DFT results

crystal & system & method & remark & apparent activation energy relative to the separated reactants [eV] & E$_{a}$ from the adsorbed state [eV] & E$_{TS}$(inhibited) − E$_{TS}$(uninhibited), each at its best site [eV] & reaction energy from the separated reactants to the adsorbed products [eV] & ΔE, separated reactants → separated products [eV] \\
\hline
a-SiO$_{2}$ with a surface OH coverage of 4.1 per nm² & reaction O-H* + MoCl5 → O-MoCl4* + HCl at a full inhibitor layer of 2,2,6,6-tetramethyl-3,5-heptanedione (enol) (bound by Hthd + OH* → C11H19O2* + H2O; 1.4 per nm²), 1.45 nm² supercell & rev-vdW-DF2//r2SCAN+rVV10 & not checked against measurements; one patch of a glass that a learned potential made; the reference layer relaxed to a lower form; the slab has a lower form & 0.59 & 1.17 & 0.90 & 0.54 & 0.61 \\